## SiGe (010) surface (No. 8), film thickness: 6.0 Å, termination: H
LDA results
calculated band gap: 1.46 eV
measured: Si0.5Ge0.5 (alloy, amorphous): optical gap 1.43 eV (film, hydrogenated a-Si,Ge:H, about 50 at.% Ge, magnetron sputtered, Tauc plot)

## rutile GeO2 (P42/mnm), (100) surface, 8.9 Å film
PBEsol results
calculated band gap: 2.20 eV
measured: bulk GeO2 (rutile, P42/mnm): optical gap 5.35 eV (direct-allowed transition)

## Ge3Sn3Si2 (No. 8)
PW91 results
calculated band gap: 0.00 eV

## zinc blende GaAs (110) surface (No. 216), 6.1 Å thick layer
HSE06@PBE results
calculated band gap: 0.91 eV
measured: bulk GaAs (sphalerite, F-43m): band gap 1.43 eV (at Γ)